Calculated properties

According to DFT (r2SCAN), triclinic Cs5TlTa5VF36 (P-1) has an incompressibility of 15 GPa.

At the DFT (r2SCAN) level, monoclinic Ni8Cu3Ga4Sn2Ge2 (Pm) (remark: −0.94 eV and −0.97 eV on other faces) shows an E_ads(H) − E_ads(CH3) (r²SCAN) of -1.24 eV.

According to DD-r²SCANH with spin-orbit coupling, trigonal Al2WO6 (P-31m) has a calculated electronic band gap of 4.37 eV.

At the DFT (PBEsol) level, Sr4MnO6 (R-3c) shows a largest site-resolved magnetic moment of 2.39 μ_B, a μ_0M_s of 0.00 T and an energetic preference for ferromagnetism over the lowest-lying alternative ordering of -5 meV per magnetic atom.

According to hybrid DFT (HSE06), gamma-Cu3SbS3 has a calculated electronic band gap of 1.98 eV. When Cu3SbS3 (phase not stated) is measured, the band gap is 1.83 eV (approximate value).

According to r²SCAN+rVV10, trigonal WAsPSe2 (P3m1) has an incompressibility of 40 GPa.

According to DFT (r2SCAN), a neutral Ni vacancy (VNi) in orthorhombic Th3NiPt2 (Cmcm) has a change in net magnetic moment per vacancy of 0.00 μ_B.

According to DFT (r2SCAN), the (20-1) monoclinic Li7AgCo8C32O32 surface (Cm) (no spin) (remark: perhaps lowered by a distortion) has a γ_surf of 0.15 J m-2.

According to DFT (r2SCAN), the (110) surface of Zn5Ga3Al2As5S5 (Pmm2) has a γ_surf of 0.86 J m-2.

At the hybrid DFT (HSE06) level, rhombohedral Bi7Ge6SbO24 (R3) shows a calculated electronic band gap of 4.75 eV.

According to HSE06, as a correction to r²SCAN+rVV10, the (001) monoclinic Ag2CdSiSe3S surface (Cm) has an ionization energy I from DFT-HSE06 of 5.40 eV and a HSE06 electron affinity of 3.80 eV.

According to DFT (PBEsol), orthorhombic trihafnium tetranitride (Pnma) has a shear modulus G of 131 GPa and a Young's modulus of elasticity of 333 GPa.

According to DFT (r2SCAN), hexagonal Cm3O (P6322) has a calculated electronic band gap of 0.00 eV.

At the DFT (r2SCAN) level, cubic ScCo2Al (Fm-3m) shows an average volume per atom of 13.2 Å^3/atom.

According to r²SCAN+rVV10, tetragonal Sr5PbB2N4 (I4/mmm) has a density of 5.17 g/cc and a crystal binding energy relative to isolated atoms of 4.84 eV per atom.

At the DFT (r2SCAN) level, orthorhombic Ta3Ir12As2 (C222) shows an E_f of -0.52 eV per atom.